At the r²SCAN+rVV10 level, VS2 (P63mc) shows a single-layer total magnetization of 1 μB per formula unit, a monolayer thickness between outermost atomic centers of 2.96 Å, a strain ε of the layer when freed from the bulk of 0.0 %, a d_interlayer (bulk) of 6.05 Å and a closest interlayer contact distance of 3.58 Å. According to r²SCAN with HSE06 band edges, F on S's site in CaY2S4 (Pnma) (site 4c at 0.03 0.25 0.88) (remark: further charges may be stable) has a (+/0) charge transition level above the VBM of 2.43 eV and a (+/0) charge transition level below the CBM of 0.03 eV.